## marcasite-type FeP2 (Pnnm)
r2SCAN results
formation energy per atom: -0.4 eV per atom
experimental value: formation enthalpy = -42 kcal/mol, or -0.607 eV/atom (298 K)

## cubic PdSe2
PW91 results
remark: doubtful: it includes the strain energy of another functional's geometry
formation energy per atom: -0.3 eV per atom

## ordered BiSbSe1.5Te1.5 (C2/m), 2D form, 1-layer-thick film
PBE+D3 results
formation energy per atom: -0.2 eV per atom

## ordered Al0.75Ga0.25N (P6_3mc)
PBE results
formation energy per atom: -1.2 eV per atom

## Ga3Al3AsP5 (Cm)
SevenNet-l3i5 (machine-learned potential) results
formation energy per atom: -0.5 eV per atom

## PdNb2S3Se3 (Cm), 2D form, 1-layer-thick film
PBE+D3(BJ) results
formation energy per atom: -0.7 eV per atom

## NaLiAg2Cl4 (Pmm2)
PBE results
formation energy per atom: -1.2 eV per atom

## Sb2SeSI2 (Pmc2_1)
PBE+D3(BJ) results
formation energy per atom: -0.5 eV per atom

## ordered In0.5Ga0.5S0.5Se0.5 (R3m), 2D form, 1-layer-thick film
PET-MAD-S 1.6+D3(BJ) (machine-learned potential) results
formation energy per atom: -0.6 eV per atom

## rock-salt TiN (Fm-3m)
r2SCAN results
remark: doubtful: it includes the strain energy of another functional's geometry
formation energy per atom: -1.9 eV per atom
experimental value: formation enthalpy = -80.5 kcal/mol, or -1.75 eV/atom (face-centred cubic)

## ordered Ta1.5Nb1.5Sn (Pmm2)
PBEsol results
formation energy per atom: -0.2 eV per atom

## ScGa2 (Fd-3m)
LDA results
remark: doubtful: it includes the strain energy of another functional's geometry
formation energy per atom: -0.6 eV per atom

## ordered Ga1.5Al1.5Sb1.5As0.5Bi (Cm)
r2SCAN+D3(BJ) results
remark: doubtful: it includes the strain energy of another functional's geometry
formation energy per atom: -0.1 eV per atom

## Cd2SeTe (Pmn21)
LDA results
remark: doubtful: it includes the strain energy of another functional's geometry
formation energy per atom: -0.4 eV per atom

## Al5In3O12 (P1)
rSCAN results
remark: doubtful: it includes the strain energy of another functional's geometry
formation energy per atom: -2.7 eV per atom

## ordered LiFeP0.5Sb0.25As0.25 (I4mm)
PBE results
remark: doubtful: it includes the strain energy of another functional's geometry
formation energy per atom: -0.4 eV per atom

## BeGeAs2 (R3m)
PET-OMat-S (machine-learned potential) results
formation energy per atom: -0.1 eV per atom

## BiInSe3 (R3m), 2D form, 1-layer-thick film
PBE+D3(BJ) results
formation energy per atom: -0.4 eV per atom

## YScGaAl3N6 (C2)
r2SCAN+rVV10 results
formation energy per atom: -1.4 eV per atom

## ordered InP0.5As0.25Sb0.25 (Cm)
PBE results
formation energy per atom: -0.2 eV per atom

## ZrTiNbN3 (P3m1)
MACE-MPA-0 (machine-learned potential) results
formation energy per atom: -1.5 eV per atom

## ordered In0.25Ga0.25Al0.5Sb0.5As0.5 (Pm)
LDA results
formation energy per atom: -0.2 eV per atom

## Ti3Al8 (C2/m)
PBEsol results
remark: doubtful: it includes the strain energy of another functional's geometry
formation energy per atom: -0.4 eV per atom

## cubic Cs2ZrI6
LDA results
remark: doubtful: it includes the strain energy of another functional's geometry
formation energy per atom: -1.6 eV per atom